{"formula": "(101) CeCu2Ge2 surface", "sg": "I4/mmm", "case": "Cu-terminated, with Ge beneath and, on the other side, Ce-terminated, with Cu beneath", "xc": "DFT (r2SCAN)", "mean surface energy [J/m²]": 1.48, "mean tensile surface stress averaged over directions [N/m]": 0.7}
{"formula": "SrBi2Nb2O9", "sg": "Cmc2_1", "case": "Sn substitutional on Bi (SnBi)", "xc": "hybrid DFT (HSE06)", "transition level above valence band (+1/-1) [eV]": 2.46, "transition level below conduction band (+1/-1) [eV]": 1.17}
{"formula": "Sr3O(CO4)", "sg": "I4/mcm", "xc": "r2SCAN with HSE06 band edges", "p type limit above valence band [eV]": 1.11, "n type limit below conduction band [eV]": 3.09}
{"formula": "Ca2SiSe4", "sg": "Pnma", "case": "Se antisite on the Si site (SeSi)", "xc": "r2SCAN+rVV10 with HSE06 band edges", "remark": "further charges may be stable", "emission width at 300 K (hole capture at charge -1) [eV]": 0.52}
{"formula": "YAl3N4", "sg": "Cm", "case": "N antisite on the Al site (NAl), 2a site at (0.75, 0, 0.41)", "xc": "r2SCAN with HSE06 band edges", "remark": "further charges may be stable", "transition level above valence band (+1/0) [eV]": 1.19, "transition level below conduction band (+1/0) [eV]": 2.52, "transition level above valence band (0/-1) [eV]": 2.46, "transition level below conduction band (0/-1) [eV]": 1.25, "transition level above valence band (-1/-2) [eV]": 2.55, "transition level below conduction band (-1/-2) [eV]": 1.16}
{"formula": "Hg0.114Zn0.886Te", "sg": "F-43m", "case": "random alloy", "xc": "r2SCAN+rVV10", "volume [Å³ per atom]": 28.8}
{"formula": "monoclinic ZrO2", "sg": "P21/c", "case": "Sr on Zr's site next to interstitial H", "xc": "hybrid DFT (HSE06)", "net spin moment (charge -1) [μB]": 0, "net spin moment (charge -3) [μB]": 0}
{"formula": "orthorhombic YF3", "sg": "Pnma", "case": "Y self-interstitial (Y_i)", "xc": "r2SCAN with HSE06 band edges", "unpaired electrons (charge +3)": 0.00, "unpaired electrons (charge +2)": 1, "unpaired electrons (charge +1)": 0.00, "unpaired electrons (charge 0)": 1, "unpaired electrons (charge -1)": 0.00, "unpaired electrons (charge -2)": 1}
{"formula": "(101) MgHf2Zn3 surface", "sg": "P4/mmm", "case": "MgZn-terminated, with HfZn beneath", "xc": "DFT (r2SCAN)", "work function [eV]": 3.96}
{"formula": "Nb3SBr7", "sg": "P3m1", "case": "H interstitial (H_i)", "xc": "r2SCAN+rVV10 with HSE06 band edges", "zero phonon line (electron capture at charge +1) [eV]": 0.94, "relaxation energy (electron capture at charge +1) [eV]": 0.40, "emission peak if radiative (electron capture at charge +1) [eV]": 0.54, "emission width at 300 K (electron capture at charge +1) [eV]": 0.35}
{"formula": "In2TiO3", "sg": "Pnma", "case": "(100) surface, ending in O over O and In, from the bulk band edges", "xc": "hybrid DFT (HSE06)", "ionization energy [eV]": 5.05}
{"formula": "cubic Sc2O3", "sg": "Ia-3", "case": "interstitial Mg", "xc": "r2SCAN with HSE06 band edges", "remark": "further charges may be stable", "emission width at 300 K (hole capture at charge +1) [eV]": 0.65}
{"formula": "(110) GaO surface", "sg": "Imm2", "case": "O-terminated, with Ga beneath, from the bulk band edges", "xc": "DFT (r2SCAN)", "electron affinity [eV]": 3.66}
{"formula": "orthorhombic Ca3AsN", "case": "neutral N vacancy (VN), under nitrogen-rich conditions", "xc": "DFT (r2SCAN)", "formation energy [eV]": 3.71}
{"formula": "(110) CaFe4Al8 surface", "sg": "I4/mmm", "case": "terminated by a half layer of CaFe2, with 2 Al beneath", "xc": "DFT (r2SCAN)", "surface energy [J/m²]": 1.84}
{"formula": "(010) TaS4 surface", "sg": "C2/c", "case": "S-terminated, with 2 S beneath", "xc": "r2SCAN+rVV10", "surface energy [J/m²]": 0.16}
{"formula": "(10-11) eta-MgZn2 surface", "sg": "P6_3/mmc", "case": "terminated by a half layer of Zn, with 2 Zn beneath", "xc": "DFT (r2SCAN)", "work function [eV]": 4.16}
{"formula": "BaHfF6", "sg": "Cmme", "case": "S substitutional on F (SF), Wyckoff site 8m, x = 0, y = 0.07, z = 0.16", "xc": "r2SCAN with HSE06 band edges", "remark": "further charges may be stable", "emission width at 300 K (electron capture at charge 0) [eV]": 0.75}
{"formula": "AgBS2", "sg": "I-42d", "case": "(102) surface, ending in S over Ag2B2S2", "xc": "DFT (r2SCAN)", "outer atoms move out from slab middle (S) [Å]": 0.26}
{"formula": "c-In2O3", "case": "C–Mg complex (CO–MgIn)", "xc": "hybrid DFT (HSE06)", "remark": "C_O–Mg_In(+5) may not be converged; C_O–Mg_In(+3) has rearranged away from the named sites", "transition level above valence band (+5/+3) [eV]": 1.92, "transition level below conduction band (+5/+3) [eV]": 0.68}
{"formula": "GaSb-I", "case": "Si substitutional on Ga (SiGa)", "xc": "r2SCAN+rVV10 with HSE06 band edges", "remark": "further charges may be stable", "transition level above valence band (+1/0) [eV]": 0.87, "transition level below conduction band (+1/0) [eV]": 0.00}
{"formula": "(100) Y2SiO5 surface", "sg": "P2_1/c", "case": "O-terminated, with YO beneath", "xc": "DFT (r2SCAN)", "filled surface states above valence top [eV]": 0.37, "empty surface states below conduction bottom [eV]": 0.34, "tensile surface stress averaged over directions [N/m]": 1.3}
{"formula": "(11-20) SbB2O4F surface", "sg": "P3_2", "case": "terminated by F (out of OF), with B (out of SbB2), O, Sb, a half layer of O and O beneath, from the bulk band edges", "xc": "DFT (r2SCAN)", "electron affinity [eV]": 2.63}
{"formula": "Co2MnSn", "sg": "Fm-3m", "experimental value": "Co2MnSn (Fm-3m): saturation magnetisation 0.993 T (298 K, effective magnetisation, includes small anisotropy contribution; 100 nm film, ferromagnetic resonance)", "xc": "DFT (r2SCAN)", "magnetisation [T]": 1.15, "spin polarisation at Fermi level [%]": 29}